Computed values

## MnTi3Se6 (space group R-3)
r²SCAN + SOC results
μ_orb of Mn (spins ∥ c): 0.011 Bohr magnetons
μ_orb of Se (spins ∥ c): 0.002 Bohr magnetons
μ_orb of Mn (spins ∥ a): 0.020 Bohr magnetons
μ_orb of Se (spins ∥ a): 0.002 Bohr magnetons

## Sn₆Fe₆Ti (space group P6/mmm)
r²SCAN + SOC results
μ_orb of Fe (spins ∥ c): 0.070 Bohr magnetons
μ_orb of Fe (spins ∥ a): 0.074 Bohr magnetons

## FeMn₂B₂ (space group Cmmm)
r²SCAN + SOC results
μ_orb of Mn (spins ∥ a): 0.012 Bohr magnetons
μ_orb of Fe (spins ∥ a): 0.052 Bohr magnetons
μ_orb of Mn (spins ∥ c): 0.015 Bohr magnetons
μ_orb of Fe (spins ∥ c): 0.048 Bohr magnetons

## Cu₂Pd₈Ni (space group C2/m)
r²SCAN + SOC results
orbital moment μL of Ni for spins parallel to [0.49 0 1]: 0.082 Bohr magnetons
orbital moment μL of Cu for spins parallel to [0.49 0 1]: 0.003 Bohr magnetons
Ni orbital moment for magnetization along the b axis: 0.075 Bohr magnetons

## CuCo₂Y₂ (space group Immm)
r²SCAN + SOC results
μ_orb of Y (spins ∥ c): -0.005 Bohr magnetons

## Al₅Mn₂Nb (space group I4/mmm)
r²SCAN + SOC results
μ_orb of Mn (spins ∥ c): 0.022 Bohr magnetons
μ_orb of Mn (spins ∥ a): 0.021 Bohr magnetons

## MnPtAuZn (space group P4mm)
r²SCAN + SOC results
μ_orb of Mn (spins ∥ c): 0.025 Bohr magnetons
μ_orb of Mn (spins ∥ a): 0.011 Bohr magnetons

## Cs2NaMnF6 (space group I4/mmm)
r²SCAN + SOC results
μ_orb of Mn (spins ∥ a): -0.004 Bohr magnetons